reaction Cu(hfac)(cod)* → Cu(cod)* + hfac* on Al-terminated θ-CuAl2(001) precovered with 13.7 H per nm², 1.83 nm² cell, cod: 1,5-cyclooctadiene, hfac: hexafluoroacetylacetonate | harmonic transition-state theory on r2SCAN+rVV10//rev-vdW-DF2 (remark: the same calculation in rev-vdW-DF2 missed its lab check on clean surfaces' barriers; the barrier may be too high, as the path starts above the reactants' lowest state; the saddle has no imaginary mode on a rigid slab; the surface itself rearranges; the layer rearranges into a higher form than its reference, and a lower one may exist; may include a further rebuilding of the surface; any barrier to entering the layer is left out; may be too fast, as any rise to the separated fragments isn't counted) | log10 of the probability of reaction per impinging gas molecule at 300 °C, provided the layer does not block it 0.0